Ge2SiSn (P63mc, no. 186), (10-10) facet, 7.1 Å film, hydrogen-capped by BLYP → calculated smallest direct gap 0.860 eV
MoS3SeW (Pm, no. 6), atomically thin sheet, 1 layer by PET-MAD-S 1.6+D3(BJ) (machine-learned potential) → cleavage energy E_cl 0.47 J/m²
AgInTe2 (R3m, no. 160), neutral Ag-on-In antisite defect, 28-atom cell by GGA-PBE → average outward displacement of the defect's nearest neighbors -0.054 Å, largest host-atom relaxation distance 0.102 Å
In (P63/mmc), (0001) surface, 19.4 Å film by PET-OMAD-S (machine-learned potential) → surface formation energy 0.38 J/m² [experimental value: In (I4/mmm): mean surface energy = 0.63 J/m² (generally measured just below the melting point)]